Simulation summary

## C1 O3 Tl2 in No. 12
DFT-r2SCAN results
directionally averaged hole effective mass (harmonic mean): 2.355 mₑ

## Al1 Ga1 Li2 O4 in No. 12, +1% biaxial strain in the (001) plane
PBE+D3 results
remark: doubtful
directionally averaged hole effective mass (harmonic mean): 1.183 mₑ

## Br1 Cl2 Cs3 in No. 71, -1.2% uniaxial strain along [100]
DFT-PBEsol results
remark: doubtful
directionally averaged hole effective mass (harmonic mean): 1.570 mₑ

## C1 Li1 in No. 71, +2% biaxial strain in the (010) plane
PBEsol+D3(BJ) results
directionally averaged hole effective mass (harmonic mean): 1.605 mₑ
elastic strain energy: 2.839 meV per atom
mean in-plane stress (negative in compression): 1.965 GPa